When the reaction Ta-N + H2S → Ta-SH + H-N of one molecule with one Ta-N bond in Ta3N5 in the amorphous state (at a typical 2.09 Å Ta–N bond (attacked Ta with CN = 5 to N, leaving N bound to 4 Ta, angles 97°, 99° and 148° to the bond), final state) is calculated with r2SCAN+rVV10 (remark: a learned potential made the glass; other bonds change too; the attacked bond doesn't fully break), the interatomic distance from the attacked Ta center to the leaving-group N is 2.20 angstrom, the Ta(attacked)–S(molecule) distance is 2.65 angstrom, the internuclear distance r from the transferred H to the S of the attacking molecule is 2.87 angstrom and the d(N_leaving–H_transferred) is 1.04 angstrom.